Simulation summary

| Formula | Case | Method | Remark | Initial-state C 1s core-level shift ΔE_B with respect to the perfect crystal for the atom at 3.6 Å from the defect centre [eV] | Initial-state C 1s core-level shift ΔE_B with respect to the perfect crystal for the atom at 3.7 Å from the defect centre [eV] | Initial-state C 1s core-level shift ΔE_B with respect to the perfect crystal for the atom at 4.1 Å from the defect centre [eV] |
|---|---|---|---|---|---|---|
| 4H-SiC | C-F pair (C(i)–F(i)), polytype 4H, total charge Q = -3 | DFT (r2SCAN) | such values missed their lab check | -1.11 | -1.58 | -1.41 |